WC predicts that tetragonal Pt₂CdGa (P4/mmm, no. 123) has a calculated band gap of 0.00 eV. evGW@r2SCAN gives orthorhombic Mg₂TaN₃ (Cmc2₁, no. 36) a calculated band gap of 4.87 eV.